Crystal & Case & Method & Largest harmonic wavenumber [1/cm] \\
\hline
[Ru(H₂PO₄)₂(OH)(H₂O)₃] in water & octahedral, doublet, ligand bound by 2 phosphoryl O, protonated at phosphoryl O ×4; ligand, in any protonation state: phosphate & B3LYP-D4/C-PCM with no outer waters & 3784 \\
[WO₂(C₇H₄O₃)(OH)₂]²⁻ anion in water & distorted octahedral, singlet, ligand bound by 1 carboxyl O and 1 phenolic O; ligand, in any protonation state: salicylate & B3LYP-D4/C-PCM with no outer waters & 3808 \\
aqueous-phase [Zr(H₃SiO₄)₂(OH)₃(H₂O)]− & distorted octahedral, singlet, ligand bound by 2 O, protonated at O ×6; ligand, in any protonation state: silicate & B3LYP-D4/C-PCM with no outer waters & 3859 \\